| formula | symmetry | system | functional | surface energy γ [J/m2] |
|---|---|---|---|---|
| Al₂BiP (aluminum bismuth phosphide) | I4̄2d | (110) slab | r2SCAN+rVV10 | 0.8 |
| Ba₅Bi₂O₂ (barium bismuth oxide) | P4/mmm | (102) slab | r2SCAN+rVV10 | 0.6 |